Simulation summary

ordered Rh2P0.5As0.5 in R-3m, rhombohedral / r2SCAN+rVV10 / DOS near EF (about ±0.2 eV) 0.317 states/eV per atom
W4IrNi in R-3m, rhombohedral / DFT-PBEsol / DOS near EF (about ±0.2 eV) 0.927 states/eV per atom